We ran DFT-r2SCAN on Ag7PS6 [P213] (remark: signs depend on the cell's orientation) and found that its e14 coefficient is 0.29 C/m².

We ran DFT-r2SCAN on Cu2ZnGeTeS3 [Cm, no. 8] (remark: signs depend on the cell's orientation) and found that its e31 coefficient is -0.02 C/m², its e32 coefficient is 0.04 C/m², its e33 coefficient is 0.08 C/m² and its e35 coefficient is 0.01 C/m².

When Ag2GaBSe4 [I-4, no. 82] is calculated with DFT-r2SCAN (remark: signs depend on the cell's orientation), the e14 coefficient is 0.46 C/m², the e15 coefficient is -0.03 C/m², the e31 coefficient is -0.08 C/m² and the e36 coefficient is -0.07 C/m².

When YInTeS [R3m, no. 160] is calculated with r2SCAN+rVV10 and r2SCAN (remark: signs depend on the cell's orientation), the e15 coefficient is 0.42 C/m², the e22 coefficient is 0.05 C/m², the e31 coefficient is 1.03 C/m² and the e33 coefficient is 0.30 C/m².